Calculated properties

ZrSi5C5Sn (Cm) by DFT-PBEsol => mean distance from the Zr site to its 4 nearest neighbours 2.420 Å
ZrSi5N8 (Pm) by DFT (LDA) => mean distance from the Zr site to its 4 nearest neighbours 1.980 Å